Simulation summary

Within RPBE, the (201) surface plane of La₂Ni₂In [P4/mbm] is found to have a DFT-RPBE N₂ dissociation barrier starting from the gas-phase molecule of 0.85 eV, a dissociation barrier of adsorbed N₂ (RPBE) of 1.06 eV, an E_TS for N₂ dissociation in RPBE of 0.85 eV, a non-dissociative N₂ adsorption energy with the RPBE functional of -0.21 eV and a final-state energy E_FS for N₂ dissociation (adjacent fragments, RPBE) of -0.70 eV.